Formula & Symmetry & Case & Theory & Remark & Result \\
\hline
SrSiO$_3$ (strontium metasilicate) & R-3m, No. 166 & - & HSE & doubtful: two programs disagree under PBEsol & hole effective mass (harmonic mean over directions) 1.337 m_e \\
Ba$_3$Bi$_4$O$_{10}$Sr & Pmc2$_1$, No. 26 & - & GGA-PBEsol & - & hole effective mass (harmonic mean over directions) 1.627 m_e; mixing energy relative to Sr$_2$Bi$_2$O$_5$ and Ba$_2$Bi$_2$O$_5$ in the Pnma structure 4.238 meV/atom \\
Ca4AlGa3As4O4 & Cm & - & r²SCAN+D3(BJ) & - & hole effective mass (harmonic mean over directions) 0.247 m_e \\
Ba$_2$CaO$_4$Sr & P4/mmm, No. 123 & - & HSE12 & doubtful & hole effective mass (harmonic mean over directions) 0.815 m_e \\
Ag$_3$AsCsPRb$_2$ & R3m, No. 160 & - & GGA-PBEsol & doubtful & hole effective mass (harmonic mean over directions) 0.602 m_e \\
AgAlSe$_4$Si & I-4, No. 82 & - & r²SCAN & - & hole effective mass (harmonic mean over directions) 0.921 m_e; VRH shear modulus G 20.04 GPa; polycrystalline Young's modulus (Hill) 51.20 GPa; c$_{11}$ 56.93 GPa; c$_{12}$ 22.06 GPa; c$_{13}$ 33.47 GPa \\
Sc4Sb3AsO12 & R3m & - & GGA-PBEsol & - & hole effective mass (harmonic mean over directions) 1.722 m_e; VRH shear modulus G 33.21 GPa; polycrystalline Young's modulus (Hill) 88.36 GPa; c$_{11}$ 179.9 GPa; c$_{12}$ 96.81 GPa; c$_{13}$ 46.38 GPa \\
Cu2ScAlSe4 & Fmm2 & - & r²SCAN & - & hole effective mass (harmonic mean over directions) 1.024 m_e \\
Br$_2$Se$_2$Zr & P-1, No. 2 & - & rVV10 & - & hole effective mass (harmonic mean over directions) 1.277 m_e; VRH shear modulus G 13.72 GPa; polycrystalline Young's modulus (Hill) 34.90 GPa; ν$_{VRH}$ 0.272 \\
CaGeO$_4$Pb & Fdd2, No. 43 & - & GGA-PBEsol & - & hole effective mass (harmonic mean over directions) 1.433 m_e; VRH shear modulus G 27.27 GPa; polycrystalline Young's modulus (Hill) 73.92 GPa; highest phonon frequency at q = 0 for the cell used in the calculation 728.4 cm^-1; ν$_{VRH}$ 0.355; polycrystalline longitudinal sound velocity 4.448 km/s \\
InSiTe$_3$ & - & two-dimensional crystal & r²SCAN & - & hole effective mass (harmonic mean over directions) 0.349 m_e \\
HfO$_6$Sr$_2$Ti & I4/m, No. 87 & - & r²SCAN & doubtful & hole effective mass (harmonic mean over directions) 1.749 m_e \\